## single In-for-Ti substitution in the top atomic plane of the Si/Ti-terminated C54-TiSi2(131) slab, a < b < c setting
rev-vdW-DF2 results
remark: this method missed its lab check on pure metals
substitutional impurity formation energy (μ_In set by gaseous InH3 minus 3/2 H2, μ_Ti by bulk solid Ti): -1.09 eV
energy of segregation from the corresponding site 4.6 Å deep to this site (negative if favorable): -2.77 eV